r2SCAN+rVV10 run on scheelite-type calcium tungstate (001)/rhombohedral barium hexafluorostannate (101̄0) junction finished: work of separation = 0.649 J/m², shortest distance across = 2.34 Å, interface dipole = -0.118 eV
r2SCAN+rVV10 run on cubic aluminum phosphide (110)/γ-Ca₂GeO₄ (010) junction finished: work of separation = 1.71 J/m², shortest distance across = 1.81 Å, interface dipole = 2.51 eV
r2SCAN+rVV10 run on Im-3m Li(110) on Pmmn CuTe(001) finished: work of separation = 1.31 J/m², shortest distance across = 2.67 Å, contact potential = -1.36 eV
r2SCAN+rVV10 run on face-centered cubic gold (111)/cubic strontium telluride (100) junction (remark: this method failed a lab check: work of separation) finished: work of separation = 0.961 J/m²
r2SCAN+rVV10 run on hexagonal gallium(II) sulfide (0001)/rhombohedral alumina (0001) junction finished: work of separation = 0.377 J/m², shortest distance across = 2.78 Å, interface dipole = -0.513 eV
r2SCAN+rVV10 run on cubic lithium iodide (111)/rhombohedral alumina (0001) junction finished: work of separation = 1.18 J/m², shortest distance across = 1.89 Å, interface dipole = -0.760 eV
r2SCAN+rVV10 run on Fm-3m ZrN(100) on Fm-3m LaTe(100) finished: work of separation = 1.23 J/m², shortest distance across = 2.77 Å, contact potential = -0.702 eV
r2SCAN+rVV10 run on Fm-3m NaBr(100) on Pbca PdSe2(001) finished: work of separation = 0.323 J/m², shortest distance across = 3.09 Å, interface dipole = -0.164 eV